Computed values

According to r²SCAN, hexagonal Zr5CSb3 (P6_3/mcm, No. 193) (r2SCAN structure) has a ballistic conductance per area (across the (0001) plane) of 0.370 ×10¹⁵ S/m², a ballistic conductance per area (across the (10-10) plane) of 0.237 ×10¹⁵ S/m², a ballistic conductance per area (across the (11-20) plane) of 0.241 ×10¹⁵ S/m² and a ballistic conductance per area (across the (10-11) plane) of 0.331 ×10¹⁵ S/m². At the r²SCAN+rVV10 level, the etch step (*Ge)3GeH + HF(g) + NH3(g) → (*Ge)3GeF + H2(g) + NH3(g) (HF replacing H, with NH3 as the proton's relay) on H-terminated Ge(111) (one H per surface Ge atom) (1.25 nm² cell) (remark: its k-points omit Γ, so the gap may be too wide) shows a highest occupied level of the slab (before the step, relative to vacuum) of -4.69 eV, a lowest unoccupied level of the slab (before the step, relative to vacuum) of -3.20 eV and a highest occupied level of the slab (after the step, with any gaseous product gone, relative to vacuum) of -4.99 eV.